{"compound": "Hf2Pt2InBi", "space_group": "I-42d", "system": "neutral Bi_Hf center, cell size N_atoms = 24", "method": "hybrid DFT (HSE06)", "computed max. energy gap near EF [eV]": 0.875, "computed HOMO-LUMO energy gap ΔEHL [eV]": 0.000}
{"compound": "chalcopyrite silver gallium telluride", "method": "vdW-DF3-opt1", "computed HOMO-LUMO energy gap ΔEHL [eV]": 0.170}
{"compound": "Sr2Ti2As2OF2", "space_group": "I4/mmm", "method": "r2SCAN+SOC", "DOS near EF (about ±0.2 eV) [states/eV per atom]": 0.380}
{"compound": "Ga3As2Sb", "space_group": "P-4m2", "system": "neutral V_Sb center, 24 atoms per supercell, pure elements as reference", "method": "PET-MAD-S 1.6 (machine-learned potential)", "defect formation energy [eV]": 3.06}